DFT results

Formula	Space group	System	Functional	Remark	Result
NbN	-	(10-10) film, ~10 Å thick, outermost Nb replaced by Ta	PBEsol	-	E_vac − E_F 4.14 eV
Ti₂HfN₃	P3̄m1, No. 164	neutral vacant Hf site (Va_Hf), 24-atom supercell, elemental reference states	PET-OMAD-S (machine-learned potential)	-	defect formation energy 2.93 eV
RuTiTe	F4̄3m, No. 216	(110) surface plane, 4.3 Å thick layer	WC	-	electron affinity 3.98 eV
SnSi5	P2/m	-	PBE	-	a-axis length 5.641 angstrom; b lattice parameter 3.997 angstrom; unit cell dimension c 12.02 angstrom
GaCd₂CuS₄	I4̄2m, No. 121	Mg atom occupying a Cu lattice site (Mg_Cu), sublattice concentration 1/5	r2SCAN+SOC	doubtful: it includes the strain energy of another functional's geometry	substitutional energy -0.97 eV
PbSnZr₂Sr₄O₁₂	P4/m, No. 83	-	SevenNet-0 (machine-learned potential)	-	atomic volume 14.5 Å3/atom
Co₃V	I4/mmm, No. 139	-	PBEsol	-	average DOS within approximately ±0.2 eV of the Fermi level 1.131 states/eV per atom; average electron speed at the Fermi level 2.364 10⁵ m/s; spin polarisation near the Fermi level -25.76 %; largest on-site spin moment 0.998 μB
SnCN₂H₅I₂Br	Pm, No. 6	-	PET-MAD-S 1.6 (machine-learned potential)	doubtful: the cell and its end members may not have kept one structure	alloy formation enthalpy from the Amm2 parent compounds SnCN₂H₅I₃ and SnCN₂H₅Br₃ -3.479 meV/atom
W₅Ge₃	P6₃/mcm, No. 193	neutral vacant W site (Va_W) (8-fold site), calculated in a cell of 32 atoms	LDA	-	average DOS within approximately ±0.4 eV of the Fermi level 0.659 states/eV per atom
Co₃O₄	I4₁/amd, No. 141	neutral vacant O site (Va_O), calculated in a cell of 28 atoms	PBE	-	calculated E_gap (HOMO-LUMO) 0.058 eV
K3AuO	Pm-3m	F substituting for O, 1 in 7	PBEsol	-	substitutional energy -2.43 eV
TiCdPAs	R3m, No. 160	+1% biaxial strain in the (0001) plane, indexed on the ordered cell	PBEsol	-	a-axis length 4.239 angstrom; unit cell dimension c 18.69 angstrom
TaWSe3Te	P3m1	-	rVV10	doubtful	average DOS within approximately ±0.4 eV of the Fermi level 0.427 states/eV per atom
ordered BiSbSe₀.₅Te₂.₅	Pm, No. 6	sheet, 1-layer	vdW-DF-cx	doubtful	electron affinity 4.49 eV
NiTiSi₂	Pmn2₁, No. 31	-	vdW-DF-cx	-	average DOS within approximately ±0.2 eV of the Fermi level 0.353 states/eV per atom
ordered Sb₂Te₂.₅Se₀.₅	P1, No. 1	neutral vacant Te site (Va_Te) (site 1 of 5), 30-atom supercell, elemental reference states	MACE-MPA-0+D3(BJ) (machine-learned potential)	-	defect formation energy 1.23 eV